- GaSbSe2Te, sheet: rSCAN (remark: doubtful) ionization potential (IP) 5.6 eV
- ordered In0.5Ga0.5Se, atomically thin sheet: r2SCAN+SOC (remark: doubtful) ionization potential (IP) 6.0 eV
- W2MoS3Se3, atomically thin sheet, +2.4% uniaxial strain in its plane, at right angles to a shortest lattice vector, other dimensions held: DFT-PBEsol (remark: doubtful) ionization potential (IP) 5.4 eV
- H2CdO2, atomically thin sheet, +2% biaxial strain in its plane: PBEsol+SOC ionization potential (IP) 4.4 eV
- BiSb3Te6, atomically thin sheet, +3% biaxial strain in its plane: LAK (remark: doubtful: the k-points may have missed a band edge, or a crossing of bands) ionization potential (IP) 5.2 eV
- BaBi2Te4, atomically thin sheet: DFT-PBE ionization potential (IP) 5.7 eV
- aluminum monosulfide (AlS), atomically thin sheet: optB88-vdW ionization potential (IP) 6.3 eV
- CdGeBr6, atomically thin sheet: r2SCAN+SOC ionization potential (IP) 7.2 eV
- AgCrP2Se6, atomically thin sheet, +3.6% uniaxial strain in its plane, at right angles to a shortest lattice vector, other dimensions held: DFT-HSE06 ionization potential (IP) 6.2 eV
- Hf3S4Se2, atomically thin sheet, -0.75% biaxial strain in its plane: DFT-r2SCAN ionization potential (IP) 6.2 eV
- cadmium iodide (CdI2), atomically thin sheet: DFT-PBEsol ionization potential (IP) 6.3 eV
- zirconium disulfide (ZrS2), atomically thin sheet, +1% biaxial strain in its plane: HSE06@PBE ionization potential (IP) 7.1 eV
- WMoS4, sheet, -1% uniaxial strain in its plane, at right angles to a shortest lattice vector: vdW-DF-cx ionization potential (IP) 6.0 eV
- gallium triiodide (GaI3), atomically thin sheet, on the lattice of InI3: DFT-r2SCAN ionization potential (IP) 6.7 eV
- Bi2InSbTe6, atomically thin sheet: DFT (LDA) (remark: doubtful) ionization potential (IP) 5.5 eV
- BiSb3Se6, atomically thin sheet: DFT (LDA) (remark: doubtful: the cells may differ in a second way, such as a distortion that only some of them made, so their differences needn't come from the stated change) ionization potential (IP) 5.1 eV
- Zn2PI, atomically thin sheet: PBEsol+D3(BJ) (remark: doubtful) ionization potential (IP) 3.7 eV
- Tl2Ga2S3Te, sheet: DFT-PBE (remark: doubtful) ionization potential (IP) 5.4 eV
- GeSc2Se4, atomically thin sheet, +0.75% biaxial strain in its plane: DFT-HSE06 (remark: doubtful) ionization potential (IP) 5.2 eV
- lead(II) oxide (PbO), atomically thin sheet: DFT-PBE ionization potential (IP) 4.5 eV
- TiSn2S3Se3, sheet, +1% uniaxial strain along a shortest lattice vector: DFT-HSE06 (remark: doubtful) ionization potential (IP) 6.6 eV
- TiSSe, atomically thin sheet, on the lattice of ZrSSe: DFT-r2SCAN (remark: doubtful) ionization potential (IP) 5.9 eV
- Sb2S3, sheet: DFT (LDA) ionization potential (IP) 5.9 eV
- SnGeSeTe, sheet, +0.8% uniaxial strain in its plane, at right angles to a shortest lattice vector: DFT (LDA) (remark: doubtful) ionization potential (IP) 4.2 eV